{"compound": "amorphous SiO2 terminated with 2.1 OSiMe3 and 2.1 OH per nm²", "system": "surface C atom (bonded to 3 H, and to C of the adsorbate; 0.1 Å below the adsorbate-free surface's top heavy atom) beside reacted acetylacetone (enol) (turned into C6H11O2 (with CH3 from the slab, on Si)), surface concentration Γ = 0.69 nm⁻²", "method": "r2SCAN+rVV10", "remark": "one small patch, and a learned potential made the glass; the surface is metastable, as it has a lower form; other products may be lower", "r(C-H) [angstrom]": 1.09, "surface–adsorbate C–C bond distance [angstrom]": 1.52}
{"compound": "hydroxylated (001) surface of monoclinic HfO2 with 7.6 bridging OH groups per nm²", "system": "C atom (bonded to 2 H, O and C) of intact adsorbed EtOH, surface concentration Γ = 0.95 nm⁻²", "method": "r2SCAN+rVV10", "r(C-H) [angstrom]": 1.09, "r(C-O) [angstrom]": 1.45, "bond distance R(C–C) [angstrom]": 1.51, "z coordinate relative to the highest non-hydrogen atom of the slab without adsorbate [angstrom]": 2.2}